With r²SCAN, we obtain for Pca2₁ ZrO2 with In on 12.5% and Ta on 12.5% of the cation sites (cell relaxed to zero stress, single Zr24In4Ta4O64 SQS, all units switched together through Pbcm, oxygen penetrating the cation planes) (remark: the same calculation in r2SCAN+rVV10 missed its lab check; real films switch at far lower fields) an intrinsic coercive field from the maximum slope of the switching path, forward of 16.4 MV/cm and a backward intrinsic coercive field (maximum-slope estimate from the switching path) of 14.6 MV/cm.

Calculations on polar orthorhombic (Pca21) ZrO2 with Mg on 3.12% of the cation sites and compensating vacancies on 1.56% of the O sites ((001) film at -1% biaxial strain, one quasi-random Zr31MgO63 cell, uniform polarization reversal through the tetragonal structure) with LDA (remark: the same calculation in r2SCAN+rVV10 missed its lab check; real films switch at far lower fields) yield an intrinsic coercive field from the maximum slope of the switching path, forward of 8.0 MV/cm and a backward intrinsic coercive field (maximum-slope estimate from the switching path) of 7.0 MV/cm.